Compound	Case	Functional	Remark	Result
reaction Si2Cl6* → 2 SiCl3* on Ni/Si-terminated NiSi(111) precovered with 2.6 Si per nm²	supercell area of 1.16 nm²	r²SCAN+rVV10//rev-vdW-DF2	the same calculation in rev-vdW-DF2 missed its lab check on clean surfaces' barriers; only an estimate, as no saddle converged	transition-state energy relative to the adsorbed reactant 1.37 eV; transition-state energy relative to the gas-phase reactant 0.82 eV
the reaction AlH2(N(CH3)3)* → AlH(N(CH3)3)* + H* on Al/Rh-terminated RhAl(110)	-	RPBE//rev-vdW-DF2	-	transition-state energy relative to the adsorbed reactant 0.07 eV
reaction cyclo[C(CHC)CCHCHCH]* → cyclo[CCCHCHCH]* + CHC* on Al-terminated RuAl(100)	-	r²SCAN+rVV10//rev-vdW-DF2	the same calculation in rev-vdW-DF2 missed its lab check	transition-state energy relative to the adsorbed reactant 1.21 eV
decomposition of surface-bound Ru(CH2CHCHCH2) to surface-bound Ru(CH2CHCCH2) and hydrogen adatom on Ru(10-15)	-	RPBE//rev-vdW-DF2	-	transition-state energy relative to the adsorbed reactant 1.01 eV
elementary step CH3CH2CH2CH3* + * → CH3CH2CH2CH2* + H* on CoSi2(111) with Si termination	-	rev-vdW-DF2	this method missed its lab check	transition-state energy relative to the adsorbed reactant 1.27 eV; transition-state energy relative to the gas-phase reactant 0.91 eV
the reaction CH2C* → CHC* + H* on Si-terminated NbSi2(10-12)	-	rev-vdW-DF2	this method missed its lab check	transition-state energy relative to the adsorbed reactant 0.73 eV
CH3NCHCH* → CH3NCHC* + H* on Co/Si-terminated CoSi(100)	-	RPBE//rev-vdW-DF2	the barrier may be too low, as DFT didn't follow the whole path	transition-state energy relative to the adsorbed reactant 0.79 eV
the reaction cyclo[C(C)CHCHCHCH]* → cyclo[C(C)CCHCHCH]* + H* on Rh(211)	-	r²SCAN+rVV10//rev-vdW-DF2	the same calculation in rev-vdW-DF2 missed its lab check; the slab's lower magnetic state isn't used	transition-state energy relative to the adsorbed reactant 0.72 eV
the reaction CH3C(O)2CHC(CH3)O* → CH3C(CH)O* + CH3C(O)O* on Ir(111)	-	r²SCAN+rVV10//rev-vdW-DF2	the same calculation in rev-vdW-DF2 missed its lab check	transition-state energy relative to the adsorbed reactant 0.17 eV
reaction Mo(C6H6)* → Mo(cyclo[CCHCHCHCHCH])* + H* on Mo(321)	-	RPBE//rev-vdW-DF2	the barrier may be far too high, as the path may not begin at the reactant's lowest pose	transition-state energy relative to the adsorbed reactant 0.62 eV
reaction Ti(cyclo[CCHCHCHCHCH])* → Ti* + cyclo[CCHCHCHCHCH]* on Si-terminated C49-TiSi2(021) (axes a < c < b)	-	RPBE//rev-vdW-DF2	-	transition-state energy relative to the adsorbed reactant 2.07 eV
reaction cyclo[CCCHCHCHCH]* → CHCHCHCCCH* on Si-terminated hexagonal MoSi2(10-11)	-	RPBE//rev-vdW-DF2	-	transition-state energy relative to the adsorbed reactant 1.73 eV